Computed values

| crystal | symmetry | system | observed | functional | remark | result |
|---|---|---|---|---|---|---|
| NaAgCuF$_4$ | Pc | +2.25% [010]/[001] shear strain | - | PBEsol+U | - | maximum local spin moment 0.745 μB |
| Al$_4$PAs$_3$ | Amm2 | - | - | LDA | - | atomic volume 21.7 Å³/atom |
| Al$_2$TeSe | P3m1 | - | - | GW (G0W0@PBE) | - | computed minimum direct band gap 2.330 eV |
| TlAlPAs | R3m | - | - | PBEsol+D3(BJ) | without LO-TO splitting | ω$_{max}$(Γ) 425 cm-1 |
| WMoSe3Te | P3m1 | -2.25% uniaxial strain along [11-20], other dimensions held | - | PBE0 | - | computed minimum direct band gap 2.013 eV |
| LuScFe4O8 | C2/m | - | - | GGA-PBE | not the ground state | D(E) averaged from about 0.4 eV below to about 0.4 eV above E$_F$ 0.496 states/eV per atom; spin polarisation of the electronic states near the Fermi level -58.90 %; maximum local spin moment 3.835 μB |
| wurtzite BN | - | - | BN (cubic, F-43m): electronic permittivity = 4.5 (300 K) | LDA | - | minimum optical phonon frequency ω$_{min}$ at the Γ point (imaginary modes negative) 474.8 cm-1; ⟨ε$_∞$⟩ 4.573 |
| Mg$_3$ZnS$_4$ | Cmmm | - | - | GGA-PBEsol | - | volumetric mass density 3.258 g/cm3; mean nearest-neighbour distance 2.555 Å; lattice parameter along the a axis 7.262 Å; lattice parameter b 10.29 Å; c-axis lattice parameter 3.634 Å; S-site bond length averaged over the 6 nearest neighbours 2.571 Å |
| Cu$_2$Ga$_2$S$_3$Se | C2 | C2 ordering, 42% unlike pairs | CuGaS1.5Se0.5 (alloy, I-42d): optical gap = 2.14 eV (absorption) | HSEsol | - | computed band gap 1.86 eV |
| GaY$_2$BN$_4$ | P3m1 | - | - | PET-OMat-S (machine-learned potential) | - | minimum optical phonon frequency ω$_{min}$ at the Γ point (imaginary modes negative) -361.2 cm-1 |
| KEuAu$_2$As$_2$ | P$\bar{3}$m1 | - | - | GGA-PBEsol | - | volumetric mass density 8.225 g/cm3; mean nearest-neighbour distance 2.801 Å; lattice parameter along the a axis 4.362 Å; c-axis lattice parameter 9.002 Å; Au-site bond length averaged over the 3 nearest neighbours 2.519 Å |
| HfZr$_3$Se$_8$ | P$\bar{3}$m1 | - | - | PBE+D3(BJ) | without LO-TO splitting | ω$_{max}$(Γ) 255 cm-1 |
| KLiTa$_2$O$_6$ | R3 | - | - | SevenNet-l3i5 (machine-learned potential) | - | formation energy per atom -2.66 eV/atom |
| Ge2Ga2Te5 | P-3m1 | - | - | LDA | - | D(E) averaged from about 0.2 eV below to about 0.2 eV above E$_F$ 0.378 states/eV per atom |
| Mo$_4$S$_3$Se$_3$Te$_2$ | P3m1 | +2.4% equibiaxial strain in (0001) | - | PBE+D3(BJ) | - | atomic volume 20.5 Å³/atom |
| Hf$_6$Mn$_{16}$Ge$_7$ | Fm$\bar{3}$m | - | - | GGA-PBE | - | atomic volume 14.2 Å³/atom |